aqueous [Ga(C2F3O2)(H2O)5]²⁺, octahedral, singlet, ligand bound by 1 carboxyl O; ligand, in any protonation state: trifluoroacetate by B3LYP-D4/C-PCM with no outer waters => oxygen–hydrogen bond length for the most positive hydrogen 0.974 Å, zero-point vibrational energy 408.7 kJ/mol, number of atoms directly bonded to the gallium atom 6